DFT results

Bi impurity at the Σ9 (221)[1-10] symmetric tilt grain boundary in face-centered cubic Cu, Cu-site substitution at the loosest site, GB area per solute 0.77 nm² by r2SCAN (remark: this method missed its lab check) → segregation energy from a substitutional site in bulk Cu (negative if bound) -0.64 eV